At the DFT (r2SCAN) level, BePt5Si2(102) surface (P4/nmm) shows a WF of 5.03 eV.
According to DFT (r2SCAN), AuInTi(331) surface (F-43m) (remark: may be polar) has a specific surface energy of 1.46 J m-2.
According to hybrid DFT (HSE06), CdGa2P4Sn (P-42m) has a calculated band gap of 1.23 eV.
According to DFT (PBEsol), LiMgPt (Cmcm) has a net magnetization of 0.00 μ_B/atom.